| crystal | space group | method | remark | mixing energy relative to AgCuAsO4 and AgFeAsO4 in the I-4 structure [meV atom⁻¹] |
|---|---|---|---|---|
| Ag2FeCuAs2O8 | P-4 | optB86b-vdW | doubtful: it includes the strain energy of another functional's geometry | -5.685 |